Calculated properties

Na2SrS2 (P-3m1), on the lattice of Na2BaS2
functional: DFT-HSE06
calculated smallest direct gap: 3.571 eV

HfZrPb (P4/nmm), on the lattice of HfZrSn
functional: HSEsol
density of states within about 0.2 eV of the Fermi level: 0.541 states/eV per atom

Cu2Zn3 intermetallic (R-3m)
functional: DFT-PBEsol
volume: 12.6 Å³ per atom

Au3ZnGa2 intermetallic (P4/mmm)
functional: DFT-HSE06
formation energy: -0.13 eV per atom

Ni3Au2Bi intermetallic (P-6m2)
functional: BEEF-vdW
remark: without LO-TO splitting
highest zone-center phonon: 221 cm⁻¹

magnesium cadmium mercury telluride Mg2Cd2HgTe5 (R3m), -1.2% (0001) biaxial strain
functional: HSEsol+SOC
calculated band gap: 1.03 eV

bismuth fluoride BiF3 (Cmcm)
functional: HSE06+D3
remark: without LO-TO splitting
highest zone-center phonon: 427 cm⁻¹

sodium lithium strontium oxide Na3LiSr2O4 (Cm)
functional: r2SCAN+D3(BJ)-ATM
mean electronic relative permittivity: 3.111
long-wavelength refractive index (mean over directions): 1.764

spinel CdRh2O4
functional: DFT-PBEsol
remark: without LO-TO splitting
highest zone-center phonon: 605 cm⁻¹

cesium potassium iodide CsK2I3 (P-3m1)
functional: DFT-PBEsol
density: 3.490 g/cm³
mean distance to the nearest neighbour: 3.569 Å
mean distance from Cs to its 6 nearest neighbours: 3.772 Å

copper manganese arsenide CuMnAs (P4/nmm)
functional: HSE12
remark: not the ground state; doubtful: it relaxed to a cell whose proportions differ from the given one's by over 8%
volume: 16.4 Å³ per atom

wurtzite MgTe, -1.5% (0001) biaxial strain
functional: B1WC
calculated band gap: 3.39 eV
expt.: unstrained MgTe (β, wurtzite, P63mc): band gap = 3.49 eV (direct)